First-principles data

* Ag₃NaCl₃Br (space group P4/mmm): HSE06+BSE binding energy of the lowest direct exciton 0.508 eV, refractive index at 589 nm with excitons 2.144
* wakefieldite (VYO₄): HSE06+BSE binding energy of the lowest direct exciton 1.333 eV, energy of the lowest bright exciton 3.655 eV, refractive index at 589 nm with excitons 2.074; vs experiment: refractive index 1.98 (zircon type, at 589 nm, synthetic)
* CsHF (space group C2/m): HSE06+BSE binding energy of the lowest direct exciton 1.513 eV, energy of the lowest bright exciton 5.827 eV, refractive index at 589 nm with excitons 1.553
* RbCsHCl (space group R3m), -0.8% biaxial strain parallel to (0001): G0W0+BSE binding energy of the lowest direct exciton 1.228 eV, energy of the lowest bright exciton 4.536 eV, refractive index at 589 nm with excitons 1.714
* CaCl₂ (space group P3̄m1): HSE06+BSE binding energy of the lowest direct exciton 1.082 eV, energy of the lowest bright exciton 5.936 eV, refractive index at 589 nm with excitons 1.820; vs experiment: CaCl2 (hydrophilite, Pnnm): refractive index 1.605 (at 589 nm)
* SnLa₂BaO₆ (space group R3): HSE06+BSE (remark: doubtful) binding energy of the lowest direct exciton 0.491 eV, refractive index at 589 nm with excitons 2.078
* LiBTiO₄ (space group I4̄): HSE06+BSE binding energy of the lowest direct exciton 1.712 eV, energy of the lowest bright exciton 4.406 eV, refractive index at 589 nm with excitons 1.935
* InCs₂Cl₅ (space group I4mm): HSE06+BSE binding energy of the lowest direct exciton 1.865 eV, energy of the lowest bright exciton 3.554 eV, refractive index at 589 nm with excitons 1.752
* SnLi₂O₃ (space group Cmmm): HSE06+BSE binding energy of the lowest direct exciton 0.515 eV, energy of the lowest bright exciton 3.992 eV, refractive index at 589 nm with excitons 1.897
* Na₂HPS₄ (space group P1): HSE06+BSE binding energy of the lowest direct exciton 0.938 eV, refractive index at 589 nm with excitons 2.135
* CsO₄Br (space group I4₁/amd): HSE06+BSE binding energy of the lowest direct exciton 3.526 eV, energy of the lowest bright exciton 4.221 eV
* SrOBr (space group C2/m), in the CaOBr lattice: HSE06+BSE binding energy of the lowest direct exciton 2.699 eV
* β-Al2TiO5 (space group Cmcm): HSE06+BSE binding energy of the lowest direct exciton 1.117 eV, energy of the lowest bright exciton 3.933 eV, refractive index at 589 nm with excitons 2.058; vs experiment: refractive index 2.06 (at 589 nm, greatest principal value)
* Mg₂SrSi₂O₇ (space group Imm2): HSE06+BSE binding energy of the lowest direct exciton 0.661 eV, energy of the lowest bright exciton 5.567 eV, refractive index at 589 nm with excitons 1.750
* Rb2MgZnF6 (space group Fm-3m): HSE06+BSE binding energy of the lowest direct exciton 2.226 eV, refractive index at 589 nm with excitons 1.556
* TiLi₃NaS₄ (space group P4̄3m): HSE06+BSE binding energy of the lowest direct exciton 1.676 eV, energy of the lowest bright exciton 2.525 eV
* KC₂O₂ (space group C2/m): HSE06+BSE binding energy of the lowest direct exciton 3.100 eV
* NS (space group P2₁/c), external pressure of 1.5 GPa: HSE06+BSE (remark: doubtful: a label or description may not fit the structure that was computed) binding energy of the lowest direct exciton 1.112 eV
* ZnO2 (space group Pa-3): G0W0+BSE binding energy of the lowest direct exciton 1.239 eV, refractive index at 589 nm with excitons 1.831
* V₂Ca₃O₈ (space group C2/m): HSE06+BSE binding energy of the lowest direct exciton 1.813 eV, energy of the lowest bright exciton 4.001 eV, refractive index at 589 nm with excitons 2.027; vs experiment: V2Ca3O8 (R3c): refractive index 1.89 (single crystal)
* NbCaNO₂ (space group P4mm): HSE06+BSE binding energy of the lowest direct exciton 0.560 eV, energy of the lowest bright exciton 2.860 eV, refractive index at 589 nm with excitons 2.257
* InBr₂ (space group C2/m): HSE06+BSE binding energy of the lowest direct exciton 0.587 eV, energy of the lowest bright exciton 2.629 eV, refractive index at 589 nm with excitons 2.471
* ZrTiSi2O8 (space group C222): HSE06+BSE binding energy of the lowest direct exciton 0.725 eV, refractive index at 589 nm with excitons 2.089
* Rb2AgInF6 (space group Fm-3m): HSE06+BSE binding energy of the lowest direct exciton 1.731 eV
* PbKCsF₆ (space group P3m1), -2% biaxial strain parallel to (0001): HSE06+BSE binding energy of the lowest direct exciton 2.748 eV, energy of the lowest bright exciton 3.464 eV, refractive index at 589 nm with excitons 1.654
* Ba2CdWO6 (space group I4/m), at 2 GPa: HSE06+BSE binding energy of the lowest direct exciton 1.008 eV, energy of the lowest bright exciton 4.218 eV, refractive index at 589 nm with excitons 2.259
* Zn₂MgF₆ (space group P3̄1m), external pressure of 16 GPa: HSE06+BSE binding energy of the lowest direct exciton 1.573 eV, energy of the lowest bright exciton 6.700 eV, refractive index at 589 nm with excitons 1.533
* ReK₂RbO₄ (space group I4̄), external pressure of 15 GPa: G0W0+BSE binding energy of the lowest direct exciton 2.413 eV, energy of the lowest bright exciton 3.534 eV
* PbHf₂Ba₃O₉ (space group P3̄m1): HSE06+BSE binding energy of the lowest direct exciton 0.784 eV, refractive index at 589 nm with excitons 2.228
* ordered ScOCl₀.₅I₀.₅ (space group P4mm): HSE06+BSE binding energy of the lowest direct exciton 0.530 eV, refractive index at 589 nm with excitons 2.355
* AlScO₃ (space group P2₁/m), -1.5% biaxial strain parallel to (100): HSE06+BSE binding energy of the lowest direct exciton 1.353 eV, energy of the lowest bright exciton 5.696 eV, refractive index at 589 nm with excitons 1.917
* Ba2LaAgF8 (space group I4/mmm): HSE06+BSE (remark: doubtful) binding energy of the lowest direct exciton 2.535 eV, refractive index at 589 nm with excitons 1.583